First-principles data

compound, system, method, remark, defect level (0/-1) measured from the valence band edge of monoclinic HfO2 [eV]
interstitial hydrogen close to the interface of m-HfO2(001) with amorphous SiO2, "0.9 Å from interface 1 in a-SiO2, bonded to 1 O for q = +1 and to 1 Si for q = -1", HISS, "one site in one model; a metastable level in HSE06; the H stays a proton, with its electrons on the stack's own atoms; the same calculation in HSE06 missed its lab check", 3.35